formula	symmetry	method	result
YVF<sub>6</sub>	No. 225	r²SCAN+U	site moments (V) 1.55 μB
LaRhCuGa<sub>2</sub>	No. 119	DFT (r2SCAN)	volume 18.8 Å³/atom